1. Li₂UNp₂S₆ [#12]: DFT (r2SCAN) uranium site moment 2.06 Bohr magnetons, neptunium site moment 3.55 Bohr magnetons
2. CeFe₂Ge₂ [#139]: DFT (r2SCAN) cerium site moment 0.77 Bohr magnetons, iron site moment 2.83 Bohr magnetons, germanium site moment -0.05 Bohr magnetons
3. NpBr₄ [#13]: r²SCAN+rVV10 neptunium site moment 2.92 Bohr magnetons
4. Ba₁₂SrCa₃ [#123]: DFT (r2SCAN) strontium site moment 0.03 Bohr magnetons